DFT results

Formula & Symmetry & Method & Result \\
\hline
Y$_7$BeIn$_8$Te$_{16}$(0 0 1) surface & C2, No. 5 & r2SCAN & surface energy 0.1 J m⁻² \\
CrFe$_3$ & Pm-3m, No. 221 & r2SCAN & net magnetization 1.0 Bohr magnetons per atom \\
YNi$_2$Ge$_3$ & I4/mmm, No. 139 & r2SCAN & modulus of rigidity (G) 61 GPa; modulus of elasticity 158 GPa \\
MgPdZn$_2$ & I4/mmm, No. 139 & r²SCAN+rVV10 & mean atomic volume 15 Å³/atom \\